DFT results

[GGA-PBEsol] amorphous SiO2 with 4.1 OH per nm², band of the twist of CH2 bonded to C and N (mixed with the umbrella of CH3 bonded to C; the higher in wavenumber of 2 such; one mode per cell) at the reacting site after the step O-H* + SiMe3(NEt2) → O-SiMe2(NEt2)* + CH4, 1.5 nm² cell (remark: not checked against measurements; one small patch, and a learned potential made the glass; the product may have lower forms): infrared intensity I⊥ (per cell, field perpendicular to the surface plane) = 3.3 km/mol
[r2SCAN+rVV10] amorphous InGaZnO₄ with a surface OH density of 6.9 nm⁻², band of the O-H stretch of hydrogen-bonded OH bonded to two Zn (one mode per cell) at the reacting site after the step O-SiH2(NEt2)* + H2O → O-SiH2(OH)* + HNEt2 (earlier: SiH2(NEt2)2 binds at O-H and loses NEt2 as HNEt2), simulation cell of 1.2 nm² (remark: not checked against measurements; one small patch, and a learned potential made the glass; the product may have lower forms): infrared intensity I⊥ (per cell, field perpendicular to the surface plane) = 44 km/mol
[r2SCAN+rVV10] silicon (001) (clean, 2x1 reconstruction), band of the wag of BH2 bonded to Ge (one mode per cell) at the reacting site after the step BH3(g) → BH2* + H* (at neighbouring atoms of two dimers in one row (bare Si and bare Ge)), simulation cell of 2.4 nm² (remark: not checked against measurements; the product may have lower forms): infrared intensity I⊥ (per cell, field perpendicular to the surface plane) = 4.7 km/mol